First-principles data

CrTh2TiN6 (R3, No. 146) was studied in r2SCAN, where its energy of formation equals -1.35 eV per atom.
Within a calculation of effective masses (r2SCAN on HSE06's structure, without spin-orbit coupling), NaBeP (P4/nmm) is found to have a mean hole mass of 0.42 mₑ, a density-of-states mass of the electrons of 1.03 mₑ, an electron mass in the lightest direction of 0.33 mₑ, an electron mass in the heaviest direction of 2.66 mₑ, an electrons' distance to the next band at their edge of 0.57 eV and a density-of-states mass of the holes of 2.25 mₑ.